{"formula": "In₈Al₄SbAs₁₁", "sg": "P1", "xc": "r2SCAN+rVV10", "mass per unit volume [g/cm³]": 5.13, "cohesive energy per atom [eV atom⁻¹]": 3.44}
{"formula": "Tl2Si4O9", "sg": "P63/m", "xc": "r2SCAN meta-GGA", "mass per unit volume [g/cm³]": 5.89, "energy relative to competing phases [meV per atom]": 43, "cohesive energy per atom [eV atom⁻¹]": 5.79}
{"formula": "Ni₂RuWRe₂O₁₁F", "sg": "Amm2", "xc": "r2SCAN meta-GGA", "mass per unit volume [g/cm³]": 8.31, "energy relative to competing phases [meV per atom]": 65, "cohesive energy per atom [eV atom⁻¹]": 5.62, "density of states at the Fermi energy [per eV per atom]": 0.16}
{"formula": "CoNiGeAs", "sg": "Pmn2₁", "xc": "r2SCAN+rVV10", "mass per unit volume [g/cm³]": 8.33, "energy relative to competing phases [meV per atom]": 24, "cohesive energy per atom [eV atom⁻¹]": 4.49, "density of states at the Fermi energy [per eV per atom]": 0.29}
{"formula": "Ga8Sn3O16", "sg": "P-3m1", "xc": "r2SCAN meta-GGA", "mass per unit volume [g/cm³]": 5.31, "energy relative to competing phases [meV per atom]": 68, "cohesive energy per atom [eV atom⁻¹]": 4.78}
{"formula": "CsKYSc₈Zr₅N₁₆", "sg": "P2/m", "xc": "r2SCAN meta-GGA", "mass per unit volume [g/cm³]": 5.21, "cohesive energy per atom [eV atom⁻¹]": 6.35, "density of states at the Fermi energy [per eV per atom]": 0.057}
{"formula": "LaCo2B2", "sg": "I4/mmm", "xc": "r2SCAN+rVV10", "mass per unit volume [g/cm³]": 7.08, "energy relative to competing phases [meV per atom]": -50, "cohesive energy per atom [eV atom⁻¹]": 5.80, "density of states at the Fermi energy [per eV per atom]": 0.40}
{"formula": "LuIn3O6", "sg": "R32", "xc": "r2SCAN meta-GGA", "mass per unit volume [g/cm³]": 7.88, "energy relative to competing phases [meV per atom]": 32, "cohesive energy per atom [eV atom⁻¹]": 5.18}
{"formula": "half-Heusler NbCoSb", "xc": "r2SCAN meta-GGA", "mass per unit volume [g/cm³]": 8.64, "energy relative to competing phases [meV per atom]": 159, "cohesive energy per atom [eV atom⁻¹]": 4.76, "density of states at the Fermi energy [per eV per atom]": 1.14, "lab value": "density = 8.866 g/cm³ (half-Heusler, polycrystal, from lattice constant, hot pressed at 1100 C, X-ray density)"}
{"formula": "delafossite CuScO₂", "sg": "R3̄m", "xc": "r2SCAN meta-GGA", "mass per unit volume [g/cm³]": 4.59, "energy relative to competing phases [meV per atom]": 12, "cohesive energy per atom [eV atom⁻¹]": 5.98}
{"formula": "Er₂NiRhAs₂", "sg": "P6̄m2", "xc": "r2SCAN+rVV10", "mass per unit volume [g/cm³]": 9.86, "energy relative to competing phases [meV per atom]": 69, "density of states at the Fermi energy [per eV per atom]": 0.40}
{"formula": "Zr₂N₂Te", "sg": "C2/c", "xc": "r2SCAN meta-GGA", "mass per unit volume [g/cm³]": 5.87, "energy relative to competing phases [meV per atom]": -61, "cohesive energy per atom [eV atom⁻¹]": 6.29}